{"formula": "AuZn2Ag", "sg": "P4/mmm, no. 123", "xc": "r2SCAN", "density [g/cm³]": 11.59, "mean distance to the nearest neighbour [Å]": 2.720, "lattice constant a [Å]": 3.161, "lattice constant c [Å]": 6.247, "mean distance from the Ag site to its 10 nearest neighbours [Å]": 2.816}